DFT results

According to r2SCAN, SnRh$_{4}$La$_{2}$Ge$_{3}$ (space group P$\bar{4}$m2, no. 115) has a La 5d PDOS per atom integrated over occupied states of 2.0, a mean energy of the filled lanthanum 5d states measured from the Fermi level of -2.63 eV, a La 4f PDOS per atom integrated over occupied states of 0.2, a mean energy of the filled lanthanum 4f states measured from the Fermi level of -1.84 eV, a Rh 4d PDOS per atom integrated over occupied states of 8.4 and a mean energy of the filled rhodium 4d states measured from the Fermi level of -2.70 eV.
According to r2SCAN, Fe$_{4}$VHf$_{5}$ (space group P4/mmm, no. 123) has a N(E$_{F}$) of 0.33 per eV per atom.
According to r2SCAN, SnMgYb (space group P$\bar{6}$2m, no. 189) has a R(450 nm) of 60 %, a R(550 nm) of 59 %, a R(633 nm) of 57 % and a R(650 nm) of 56 %.
At the r2SCAN level, Mg$_{4}$GeSi (space group P4/mmm, no. 123) shows a density of states effective mass for electrons of 0.27 m₀, a N$_{c}$ at room temperature of 3.4e+18 cm^-3, a gap to the next-higher conduction band of 0.21 eV, an effective hole mass of 0.38 m₀, a density-of-states mass m$_{d}$* for holes of 1.8 m₀ and an effective valence band density of states (300 K) of 6.2e+19 cm^-3.